Calculated properties

r2SCAN+rVV10 with HSE06 band edges gives I41/amd HfSiO4(110) on I-42d AgAlTe2(110) a valence offset (film less substrate) of -4.09 eV and a conduction offset (film less substrate) of 1.24 eV.
HSE06 + SOC predicts that the MgSeTe (Te content 81.25%)/InAlSb (In content 31.25%) heterojunction, strained to MgSe0.1875Te0.8125 (110) (remark: this method failed a lab check: barrier for electrons) has an electron barrier from the first layer into the second of -0.239 eV.